First-principles data

## HfTi7V16O56 in R-3
HSE06 results
calculated E_g^dir: 3.55 eV
calculated E_gap with SO coupling: 3.55 eV